When monoclinic La2Cu5PdAl (space group No. 8) is calculated with DFT-r2SCAN, the mean nearest-neighbour (NN) separation for palladium is 2.638 Å and the mean nearest-neighbour (NN) separation for copper is 2.492 Å.